{"compound": "added Pt atom in a-SiCN:H (H content 39 at.%)", "system": "for q = +1, averaged over cells with only the lowest-energy site of each counted", "method": "r2SCAN meta-GGA", "remark": "this method missed its lab check; the glass is a bond-switching model", "nearest-neighbor distance of Pt [angstrom]": 2.03}